DFT results

With r²SCAN+rVV10, we obtain for one N2 molecule in amorphous Al3O3N (at one cell's lowest site, centred 1.58 Å from the nearest atom of the undisturbed glass, closest contact N to Al 2.13 Å, at rest) (remark: a learned potential made the glass; bonds of the glass change; for the intact gas, which may also react with the glass) a Bader charge of the molecule of -0.19 e, a bond length in the molecule of 1.112 Å, a largest displacement of an atom of the glass of 1.42 Å, a strain energy of the glass of 0.86 eV and a strain energy that stays once the gas is removed of 0.47 eV.
Calculations on one NH3 molecule in amorphous SiO2 containing one OH for every six silicon atoms (simulated as Si36O75H6) (transition-state structure in one cell's limiting constriction, whose centre lies 2.04 Å from the nearest atom of the undistorted network, shortest contact 2.18 Å from guest H to host O) with r²SCAN+rVV10 (remark: the glass is a bond-switching model; one of the path's saddles is unconfirmed, so the barrier may be too low; a lower path may be missing) yield a Bader charge of the molecule of 0.01 e, a longest bond length in the molecule of 1.022 Å, a largest displacement of an atom of the glass of 2.38 Å, a strain energy of the glass of 0.47 eV and a strain energy that stays once the gas is removed of 0.05 eV.
Calculations on one N2 molecule in Si30B8O72 model of borosilicate glass with four B for every 15 Si (lowest-energy interstitial site of one cell, centre 3.22 Å from the nearest pristine host atom, shortest contact with the host N···O 3.06 Å, static configuration) with r²SCAN+rVV10 (remark: the glass is a bond-switching model) yield a Bader charge of the molecule of 0.00 e, a bond length in the molecule of 1.112 Å, a largest displacement of an atom of the glass of 0.10 Å and a strain energy of the glass of 0.00 eV.
With r²SCAN+rVV10, we obtain for one N2 molecule in Ga2O3 (amorphous) (lowest-energy interstitial site of one cell, centre 0.77 Å from the nearest pristine host atom, shortest contact with the host N···O 2.48 Å, static configuration) (remark: a learned potential made the glass; bonds of the glass change) a Bader charge of the molecule of -0.09 e, a bond length in the molecule of 1.113 Å, a largest displacement of an atom of the glass of 1.87 Å and a strain energy of the glass of 0.34 eV.
Calculations on one NH3 molecule in GeO2 (amorphous) (at one cell's bottleneck, in a ring of 11 Ge and 11 O atoms, centred 1.67 Å from the nearest atom of the undisturbed glass, closest contact H to O 2.16 Å, at the transition state) with r²SCAN+rVV10 (remark: a learned potential made the glass; a lower path may be missing) yield a Bader charge of the molecule of 0.05 e, a longest bond length in the molecule of 1.020 Å, a largest displacement of an atom of the glass of 1.36 Å and a strain energy of the glass of 0.68 eV.
Calculations on one CH4 molecule in amorphous TiSi2O6 (at one cell's bottleneck, in a ring of 1 Ti, 5 Si and 6 O atoms, centred 1.81 Å from the nearest atom of the undisturbed glass, closest contact H to O 2.07 Å, at the transition state) with r²SCAN+rVV10 (remark: a learned potential made the glass) yield a Bader charge of the molecule of 0.01 e, a longest bond length in the molecule of 1.089 Å, a largest displacement of an atom of the glass of 0.79 Å and a strain energy of the glass of 0.80 eV.
Calculations on one N2 molecule in amorphous SiOₓ with x = 1.5 (modelled as Si44O66) (at one cell's bottleneck, in a ring of 6 Si and 6 O atoms, centred 1.96 Å from the nearest atom of the undisturbed glass, closest contact N to O 2.44 Å, at the transition state) with r²SCAN+rVV10 (remark: the glass is a bond-switching model) yield a Bader charge of the molecule of -0.04 e, a bond length in the molecule of 1.113 Å, a largest displacement of an atom of the glass of 0.49 Å and a strain energy of the glass of 0.58 eV.
Calculations on one N2 molecule in Zr2Al2O7 (amorphous) (at one cell's bottleneck, in a ring of 3 Al, 2 Zr and 5 O atoms, centred 1.45 Å from the nearest atom of the undisturbed glass, closest contact N to O 2.20 Å, at the transition state) with r²SCAN+rVV10 (remark: a learned potential made the glass; bonds of the glass change; for the intact gas, which may also react with the glass; a lower path may be missing) yield a Bader charge of the molecule of -0.27 e, a bond length in the molecule of 1.128 Å, a largest displacement of an atom of the glass of 1.54 Å and a strain energy of the glass of 3.13 eV.
Calculations on one CO2 molecule in GeSe2 (amorphous) (transition-state structure in one cell's limiting constriction, whose centre lies 1.75 Å from the nearest atom of the undistorted network, shortest contact 2.99 Å from guest C to host Se) with r²SCAN+rVV10 (remark: a learned potential made the glass; counted from a lower form of the glass) yield a Bader charge of the molecule of -0.11 e, a longest bond length in the molecule of 1.172 Å, a largest displacement of an atom of the glass of 1.69 Å and a strain energy of the glass of 0.96 eV.
Calculations on one HF molecule in As2Se3 (amorphous) (lowest-energy interstitial site of one cell, centre 2.92 Å from the nearest pristine host atom, shortest contact with the host H···Se 2.23 Å, static configuration) with r²SCAN+rVV10 (remark: a learned potential made the glass) yield a Bader charge of the molecule of -0.10 e, a bond length in the molecule of 0.960 Å, a largest displacement of an atom of the glass of 0.22 Å and a strain energy of the glass of 0.03 eV.
With r²SCAN+rVV10, we obtain for one triplet O2 molecule in MgAl2O4 (amorphous) (lowest-energy interstitial site of one cell, centre 2.22 Å from the nearest pristine host atom, shortest nonbonded contact O···O 2.44 Å, static configuration) (remark: a learned potential made the glass; the search can miss sites where the gas takes an electron or reacts) a Bader charge of the molecule of -0.20 e, a share of the free molecule's spin that stays on it of 0.93, a bond length in the molecule of 1.235 Å, a largest displacement of an atom of the glass of 0.30 Å and a strain energy of the glass of 0.35 eV.